- the gas-phase dissociative electron attachment e⁻ + W(CO)5(CNMe) → W(CO)4(CNMe)⁻ + CO, CNMe: methyl isocyanide: PBE0-D3(BJ)//ωB97X-D3(BJ) (remark: not checked against measurements) reaction threshold energy from thermochemistry at 0 K 0.27 eV
- (100) HfF4, reaction Hf* + 4 F* + 3 HCOOH(g) → Hf vacancy + HfF(HCOO)3(g) + 3 HF(g) at a top Hf atom (originally bonded to 6 F), 1.52 nm² cell: rev-vdW-DF2//r2SCAN+rVV10 (remark: r2SCAN+rVV10 missed its lab check on which materials etch) energy change of the overall reaction per etched atom 3.31 eV
- SiH3(NEt2) adsorbed on bare NiAl(110), coverage 1.08 per nm², intact: rev-vdW-DF2 (remark: the same calculation in r2SCAN+rVV10 missed its lab check) E_ads (negative for stable adsorption) -1.68 eV
- pristine TiN(100), reaction [C6H3N3]H* + RuO4 → [C6H3N3]ORuO2(OH)* at a full inhibitor layer of benzotriazole (bound by benzotriazole → C6H4N3* + ½ H2; 5.0 per nm²), less one molecule per cell,, 1.78 nm² cell: r2SCAN+rVV10 Bader net atomic charge of the reacting C at the saddle point 0.08 e, Bader net atomic charge of the reacting H at the saddle point 0.22 e
- clean rutile TiO2(110) surface, etch step CH2F2(g) → CH2F (on 1 O and 1 Ti) + F (on 1 Ti) (CH2F2 breaking its C-F bond), 1.15 nm² cell: RPBE//r2SCAN+rVV10 (remark: not checked against measurements; sensitive to the slab's thickness) energy barrier from the adsorbed state 1.50 eV, transition-state energy relative to the separated reactants 1.64 eV, E_b,rev 2.51 eV, overall barrier (largest rise from any state to a later one) 1.64 eV
- amorphous MoO3 with 4.1 OH/nm² (model of the native oxide on Mo), reaction O-H* + MoCl5 → O-MoCl4* + HCl at a full inhibitor layer of aniline (bound by aniline + OH* → C6H6N* + H2O; 2.7 per nm²), 1.46 nm² cell: rev-vdW-DF2//r2SCAN+rVV10 (remark: not checked against measurements; a higher saddle may lie on the way; a structure isn't fully relaxed; from a constrained structure, not a true saddle; one patch of a glass that a learned potential made) transition-state energy relative to the separated reactants -0.42 eV, reaction barrier from the adsorbed state 0.62 eV, change in transition-state energy on inhibition, inhibited minus uninhibited, most favourable site on each surface -0.20 eV
- cubic RuSi [Pm-3m], C hopping between interstitial positions, under 1 bar each of CH4 and H2, as if the solution stayed dilute and no compound formed: r2SCAN + harmonic transition-state theory (remark: not checked against measurements) log₁₀ of the permeability Φ (atoms m⁻¹ s⁻¹) at 100 °C -54.2, log₁₀ of the permeability Φ (atoms m⁻¹ s⁻¹) at 400 °C -17.5, log₁₀ of the permeability Φ (atoms m⁻¹ s⁻¹) at 800 °C -0.3
- AlN(10-10) with one NH2 on each surface Al atom and one H on each surface N atom, Hf atom (bonded to 4 Cl, and to 2 N of the surface) of intact adsorbed HfCl4, coverage 1.08 per nm²: PBEsol ΔSCF on r2SCAN+rVV10 geometries (remark: not checked against measurements; less sure for a transition metal in a compound) ΔBE(Hf 4f7/2) vs. gas-phase HfCl4 (reference Hf bonded to 4 Cl) -3.30 eV
- MoO2Cl2 adsorbed on Ge(100)-(2×1), with one Cl on each dimer atom, coverage 0.78 per nm², intact: RPBE-D3//r2SCAN+rVV10 (remark: not checked against measurements) E_ads (negative for stable adsorption) -0.36 eV
- beta-Ga2O3 [C2/m], C on O's site, on the O site with 3 Ga neighbours at a mean 1.87 Å, net spin 0 μB at charge 0 and 1 μB at charge -1: DD-r2SCAN (remark: one vibration describes it poorly; from an extrapolated curve; such barriers missed their lab check, and real ones can be far lower) height of the crossing point above the initial-state minimum in the configuration coordinate diagram, electron capture at q = 0 0.35 eV
- Ni(ads) as an atomic adsorbate on Si-terminated NiSi2(111): optB88-vdW//rev-vdW-DF2 (remark: the same calculation in rev-vdW-DF2 missed its lab check) formation energy relative to Ni(s) -0.23 eV
- ceria (CeO2) [Fm-3m], C substituting for Ce: HSE06 closest carbon–oxygen distance, charge state +4 1.26 Å, C displacement from the ideal lattice site, charge state +4 1.41 Å, closest carbon–oxygen distance, charge state 0 1.27 Å, C displacement from the ideal lattice site, charge state 0 1.42 Å